Calculated properties

When LaGaTe3 (space group P3m1) is calculated with MACE-MPA-0+D3(BJ) (machine-learned potential) (remark: doubtful: it relaxed to a cell whose proportions differ from the given one's by over 8%), the second-order elastic constant C$_{44}$ is 15.18 GPa and the isotropic Poisson ratio (VRH) is 0.393.
We ran GFN1-xTB (tight binding) on HfSi$_4$C$_5$ (space group I$\bar{4}$m2) (remark: doubtful) and found that its hole effective mass m$_h$* harmonically averaged over directions is 1.701 m0.
When La2NiTiO6 (space group P4/mmm) is calculated with RPBE, the mean density of states in a window of roughly ±0.2 eV centred on E$_F$ is 0.173 states/eV per atom and the degree of spin polarisation around E$_F$ is 8.18 %.
We ran PBEsol on Pt$_3$NiGeSi$_3$ (space group Pm) and found that its shortest center-to-vertex distance in the Ni coordination polyhedron is 2.352 Å and its longest Ni–X distance (X = first-shell neighbor) is 2.901 Å.
We ran PBEsol on Pb2ZrTiO6 (space group Amm2) (at 10 GPa) and found that its longest Zr–X distance (X = first-shell neighbor) is 2.205 Å and its volumetric change is -6.711 %.
When Ta$_5$Al$_2$C$_3$ (space group R$\bar{3}$m) is calculated with PBEsol, the mass density is 12.24 g/cm^3, the mean nearest-neighbour distance is 2.309 Å, the unit-cell parameter a is 3.074 Å, the lattice parameter c is 49.50 Å and the average distance from the Ta site to its first coordination shell is 2.182 Å.
We ran PBE on PdIr$_3$GeSi (space group Pmma) and found that its theoretical band-gap energy is 0.00 eV.
We ran MACE-MPA-0+D3(BJ) (machine-learned potential) on InGaPSb (space group P3m1) (-1.2% isotropic strain within the (0001) plane) (remark: without LO-TO splitting) and found that its top zone-centre optical mode is 338 cm-1.
When SnSi$_3$C$_4$ (space group P$\bar{4}$3m) (-0.5% isotropic strain within the (111) plane) is calculated with GFN1-xTB (tight binding), the E$_{strained}$ − E$_{unstrained}$ is 0.797 meV per atom and the average in-plane stress (σ$_{xx}$ + σ$_{yy}$)/2 (tensile > 0) is -2.232 GPa.
When W$_3$MoO$_{12}$ (space group I4mm) (+1.5% (100) biaxial strain, out-of-plane dimension fixed) is calculated with PBEsol (remark: doubtful), the electron effective mass m* is 0.23 m0.
We ran PBE on HfPbSi$_2$O$_8$ (space group I$\bar{4}$m2) and found that its hole effective mass m$_h$* harmonically averaged over directions is 2.493 m0.
We ran PBEsol+U on Pb$_2$FeHgO$_4$ (space group P4/mmm) and found that its mean density of states in a window of roughly ±0.2 eV centred on E$_F$ is 0.066 states/eV per atom, its degree of spin polarisation around E$_F$ is 94.44 % and its maximum atom-resolved spin moment is 3.637 μ_B.